compound, system, theory, remark, "overall energy barrier for the domain wall to pass the defect, easier direction [eV]", "ΔE_barrier for the DW to pass the defect, overall, harder direction [eV]"
"dopant–vacancy pair (Al on the Hf site, O vacancy) at the head-to-tail 90° (011) domain wall in the Pca21 phase of HfO2", "a twin that exchanges b and c, by the operation (a,c,b), charge +1, defect at (0.5, 0, 0.5) and (0.25, -0.25, 0.75) of the non-polar parent's cell, 3-fold O site, one defect per 74 Å² of wall, wall moving with oxygen staying in its cation tetrahedron", r2SCAN on r2SCAN+rVV10 geometries, "not checked against measurements; the periodic cell distorts the wall's potential step; the wall slides freely from some places; only estimated from the clean wall's barrier; uncorrected for its images' field, which can attract the wall", 0.500, 1.430
missing O atom at the (010) 180° domain wall of ferroelectric orthorhombic HfO2 (space group Pca2₁), "with the tetragonal pattern kept and the polar layers in register, at -1% biaxial strain across the polar axis, charge 0, defect at (0.25, 0.25, 0.25) of the non-polar parent's cell, 4-fold O site, one defect per 53 Å² of wall, wall moving with oxygen staying in its cation tetrahedron", LDA on r2SCAN+rVV10 geometries, not checked against measurements, 0.214, 0.214